Al1 Zn1 (R-3m) by r²SCAN, from the optical spectrum → Drude plasma energy ħω_p 10.44 eV
Al4 Nb1 (I4/m) by r²SCAN → calculated density 4.16 g/cm3, energy relative to competing phases 127 meV/atom, cohesion energy 4.42 eV/atom, DOS(E_F) 0.56 per eV per atom